Computed values

Sn₃GeSi₁₀ in R3m, No. 160, neutral vacant Sn site (Va_Sn) (site 1 of 3), 42-atom cell | HSE06 hybrid DFT | computed energy gap between occupied and unoccupied states 0.000 eV
delafossite AgInO2 in R-3m, Ga substituting for Ag, 1 in 7 | WC (remark: doubtful: it includes the strain energy of another functional's geometry) | substitutional energy -0.90 eV
Sn₂Si₄GeC in Pm, No. 6 | HSE06 hybrid DFT (remark: doubtful: it includes the strain energy of another functional's geometry) | ΔE_mix vs. Pm Sn₂Ge₅C and Pm Sn₂Si₅C -8.177 meV per atom
Ir₂Rh, thin film exposing the (001) face, about 11 Å thick | DFT-LDA | computed band gap 0.00 eV